First-principles data

β-TeO2 (space group Pbca), (100) surface by r2SCAN+rVV10 -> E_vac − E_VBM 6.08 eV
Cs2CdGe4(0 0 1) slab (space group #70) by r2SCAN meta-GGA -> E_vac − E_VBM 3.04 eV
wurtzite LiBr (space group P63mc), (10-10) surface by r2SCAN meta-GGA -> E_vac − E_VBM 7.38 eV
Ba5Sb4(0 0 1) slab (space group #64) by r2SCAN+rVV10 -> E_vac − E_VBM 2.55 eV
Re3Se4Cl (space group P-1), (001) surface by r2SCAN+rVV10 -> E_vac − E_VBM 6.67 eV
KGa2SbSe2 (space group P-4m2), (001) surface by r2SCAN+rVV10 -> E_vac − E_VBM 2.19 eV
Cu2AuAsS4(1 0 1) slab (space group #121) by r2SCAN+rVV10 -> E_vac − E_VBM 5.28 eV
KSb (space group P21/c), (100) surface by r2SCAN meta-GGA -> E_vac − E_VBM 2.82 eV
AgSbTe(1 0 0) slab (space group #13) by r2SCAN+rVV10 -> E_vac − E_VBM 4.56 eV
Li2BaGe(1 0 1) slab (space group #59) by r2SCAN meta-GGA -> E_vac − E_VBM 2.72 eV
CsCl-type CsAu(1 1 0) slab (space group #221) by r2SCAN meta-GGA -> E_vac − E_VBM 3.84 eV [measured: CsAu (Pm-3m): ionisation energy 4 eV (photoemission threshold)]
LiAsN2 (space group I-42d), (110) surface by r2SCAN meta-GGA -> E_vac − E_VBM 6.28 eV
Ba4Bi2O9(2 0 1) slab (space group #14) by r2SCAN meta-GGA -> E_vac − E_VBM 4.80 eV
alpha-FeF3(01-12) slab by r2SCAN+U -> E_vac − E_VBM 9.60 eV
BiPa2S6(1 -1 0) slab (space group #2) by r2SCAN+rVV10 -> E_vac − E_VBM 5.00 eV
Mg3MoN4(3 1 -1) slab (space group #12) by r2SCAN meta-GGA -> E_vac − E_VBM 4.41 eV